Calculated properties

SCAN+rVV10 run on dinickel silicide, slab cut parallel to the (100) plane, thickness ≈ 8 Å, Pd substituted for the outermost Ni finished: density of electronic states g(E) within roughly 0.2 eV on either side of the Fermi level = 0.352 states/eV per atom
optPBE-vdW run on SrRh2Sn2 (100) (No. 129), slab thickness = 6.8 Å finished: density of electronic states g(E) within roughly 0.2 eV on either side of the Fermi level = 0.639 states/eV per atom
vdW-DF-C09 run on Au2Cu (10-10) (No. 189), slab thickness = 6.5 Å finished: density of electronic states g(E) within roughly 0.2 eV on either side of the Fermi level = 0.305 states/eV per atom
LDA run on Pt8In (No. 139) finished: density of electronic states g(E) within roughly 0.2 eV on either side of the Fermi level = 0.999 states/eV per atom
r2SCAN run on Ir3Co (11-20) (No. 187), slab thickness = 8.1 Å finished: density of electronic states g(E) within roughly 0.2 eV on either side of the Fermi level = 1.073 states/eV per atom, spin polarisation of the electronic states near the Fermi level = -4.36 %, highest spin magnetic moment among all atomic sites = 2.234 Bohr magnetons
BEEF-vdW run on TiSnTaS6 (Cm) finished: density of electronic states g(E) within roughly 0.2 eV on either side of the Fermi level = 0.310 states/eV per atom
HSE12s run on CaAuAs (11-20) (No. 187), slab thickness = 15.2 Å finished: density of electronic states g(E) within roughly 0.2 eV on either side of the Fermi level = 0.188 states/eV per atom
HSE06 run on W3CrB4 (100) (No. 44), slab thickness = 6.1 Å finished: density of electronic states g(E) within roughly 0.2 eV on either side of the Fermi level = 0.362 states/eV per atom
HSE06 run on TaNbWRu (110) (No. 216), slab thickness = 6.7 Å (remark: doubtful) finished: density of electronic states g(E) within roughly 0.2 eV on either side of the Fermi level = 0.648 states/eV per atom
r2SCAN+D3(BJ) run on Y4SiAs2Se (I-4m2), (100) surface, 5.7 Å film finished: density of electronic states g(E) within roughly 0.2 eV on either side of the Fermi level = 0.070 states/eV per atom
r2SCAN+SOC run on Pt7Ag5 (100) (No. 10), slab thickness = 5.9 Å finished: density of electronic states g(E) within roughly 0.2 eV on either side of the Fermi level = 1.063 states/eV per atom
v2-sregTM run on RhNiCuZn (F-43m) finished: density of electronic states g(E) within roughly 0.2 eV on either side of the Fermi level = 1.232 states/eV per atom, average Fermi velocity = 2.321 10⁵ m/s
r2SCAN run on Hf2AlC MAX phase (11-20) (No. 194), slab thickness = 4.9 Å finished: density of electronic states g(E) within roughly 0.2 eV on either side of the Fermi level = 0.747 states/eV per atom
HSE06 run on Ti2Ni2Zn3 (No. 166) finished: density of electronic states g(E) within roughly 0.2 eV on either side of the Fermi level = 0.297 states/eV per atom
PBEsol run on FeCo3 (100) (No. 139), slab thickness = 3.5 Å finished: density of electronic states g(E) within roughly 0.2 eV on either side of the Fermi level = 1.245 states/eV per atom, spin polarisation of the electronic states near the Fermi level = -65.83 %, highest spin magnetic moment among all atomic sites = 2.854 Bohr magnetons
HSE12 run on GaGeSb (R-3m) finished: density of electronic states g(E) within roughly 0.2 eV on either side of the Fermi level = 0.032 states/eV per atom
PBEsol run on ScMoC2 (11-20) (No. 194), slab thickness = 4.7 Å finished: density of electronic states g(E) within roughly 0.2 eV on either side of the Fermi level = 0.472 states/eV per atom
PBEsol run on Pt2PdNi3 (P3m1), (11-20) surface, 4.0 Å film finished: density of electronic states g(E) within roughly 0.2 eV on either side of the Fermi level = 1.753 states/eV per atom, spin polarisation of the electronic states near the Fermi level = -69.74 %, highest spin magnetic moment among all atomic sites = 0.964 Bohr magnetons
PBEsol run on SrPd2Si2 (100) (No. 139), slab thickness = 8.5 Å finished: density of electronic states g(E) within roughly 0.2 eV on either side of the Fermi level = 0.609 states/eV per atom
HSE06 run on BaRuZnP, slab cut parallel to the (100) plane, approximately 8 Å thick, indexed in the ordered unit cell, with Os on the outermost Ru sites finished: density of electronic states g(E) within roughly 0.2 eV on either side of the Fermi level = 0.338 states/eV per atom
AM05 run on Ag3Te (P63/mmc), (0001) surface, 9.5 Å film finished: density of electronic states g(E) within roughly 0.2 eV on either side of the Fermi level = 0.238 states/eV per atom
PBEsol run on MnPt2Al (110) (No. 123), slab thickness = 8.0 Å (remark: not the ground state; doubtful) finished: density of electronic states g(E) within roughly 0.2 eV on either side of the Fermi level = 0.502 states/eV per atom
r2SCAN+D3(BJ)-ATM run on L10 VIr finished: density of electronic states g(E) within roughly 0.2 eV on either side of the Fermi level = 1.035 states/eV per atom, average Fermi velocity = 4.553 10⁵ m/s
HSE12s run on Au6Ag5Ge (010) (No. 12), slab thickness = 13.0 Å finished: density of electronic states g(E) within roughly 0.2 eV on either side of the Fermi level = 0.235 states/eV per atom
PBEsol run on Ti3In (Fm-3m), (110) surface, 6.9 Å film finished: density of electronic states g(E) within roughly 0.2 eV on either side of the Fermi level = 1.377 states/eV per atom, spin polarisation of the electronic states near the Fermi level = 0.71 %
HSE06 run on Pd2AuBi4 (No. 166) finished: density of electronic states g(E) within roughly 0.2 eV on either side of the Fermi level = 0.338 states/eV per atom
PBEsol run on LaSc2Al3 (110) (No. 123), slab thickness = 12.2 Å finished: density of electronic states g(E) within roughly 0.2 eV on either side of the Fermi level = 0.634 states/eV per atom
PBEsol run on AuSnBi (11-20) (No. 156), slab thickness = 10.5 Å finished: density of electronic states g(E) within roughly 0.2 eV on either side of the Fermi level = 0.442 states/eV per atom
rVV10+SOC run on V, (111) film, about 8 Å thick, with Ta for the outermost V finished: density of electronic states g(E) within roughly 0.2 eV on either side of the Fermi level = 1.521 states/eV per atom
HSE06 run on Au4Ag5In (100) (No. 12), slab thickness = 7.2 Å (remark: doubtful) finished: density of electronic states g(E) within roughly 0.2 eV on either side of the Fermi level = 0.193 states/eV per atom
r2SCAN+SOC run on Hf3Ti3Ge2Si (10-10) (No. 189), slab thickness = 12.1 Å finished: density of electronic states g(E) within roughly 0.2 eV on either side of the Fermi level = 0.835 states/eV per atom
r2SCAN+rVV10 run on Ti2CoPd (110) (No. 123), slab thickness = 9.9 Å (remark: doubtful) finished: density of electronic states g(E) within roughly 0.2 eV on either side of the Fermi level = 0.884 states/eV per atom, spin polarisation of the electronic states near the Fermi level = -3.59 %, highest spin magnetic moment among all atomic sites = 1.399 Bohr magnetons